Simulation summary

compound; system; theory; remark; E_ad (negative values indicate attraction to the surface) [eV]
SiH2(NEt2)2 adsorbed on bare InP(110); coverage 0.51 per nm², intact; RPBE-D3//r2SCAN+rVV10; the same calculation in r2SCAN+rVV10 missed its lab check; -0.93